W2Te3S (Cm) by rVV10 → electron effective mass 0.51 electron masses
Fe2O6Sr (P-31m) by TASK (remark: not the ground state; doubtful) → electron effective mass 3.56 electron masses
S4Se2Sn2Zr (C2/m) by BEEF-vdW → electron effective mass 0.86 electron masses
Cs2Se3SnTeZn (Cm) by GGA-PBEsol → electron effective mass 0.48 electron masses
O6Se2Te (P21/c) by r²SCAN → electron effective mass 0.37 electron masses
BiSbSe3 (Pmn21), freestanding sheet, 3-layer by HSEsol → electron effective mass 0.24 electron masses
ordered Mg0.5Zn0.5SnP2O8 (C2/m) by r²SCAN → electron effective mass 0.49 electron masses
Br2Cl4Cs2S (I4/mmm) by HSE → electron effective mass 0.66 electron masses
ordered CoSeBr0.75Cl0.25 (P1) by SCAN+rVV10 (remark: doubtful) → electron effective mass 0.68 electron masses
Ba2PbSrTe4 (P2/m) by DFT-LDA (remark: doubtful) → electron effective mass 0.25 electron masses
CdCs2GeTe4 (I-42m) by r²SCAN → electron effective mass 0.44 electron masses
iridium triiodide (IrI3) (C2/m) by HSE (remark: doubtful) → electron effective mass 1.08 electron masses